Simulation summary

| Formula | Space group | System | Method | Result | experiment |
|---|---|---|---|---|---|
| sylvanite AuAgTe₄ | - | - | DFT (r2SCAN) | crystal density 7.67 g/cm³; formation energy with respect to competing phases -20 meV atom⁻¹; cohesion energy 2.64 eV/atom; density of states at the Fermi energy 0.03 per eV per atom | density = 8 g/cm³ (sylvanite) |
| CdHgSeS | R3m, #160 | - | r2SCAN+rVV10 | crystal density 6.53 g/cm³; formation energy with respect to competing phases 37 meV atom⁻¹; cohesion energy 2.45 eV/atom | - |
| Pt3Cu4Zn | Immm | - | DFT (r2SCAN) | crystal density 14.23 g/cm³; formation energy with respect to competing phases 25 meV atom⁻¹; cohesion energy 4.52 eV/atom; density of states at the Fermi energy 0.33 per eV per atom | - |
| rock-salt BiNd | - | no spin | DFT (r2SCAN) | crystal density 8.52 g/cm³; density of states at the Fermi energy 0.117 per eV per atom | - |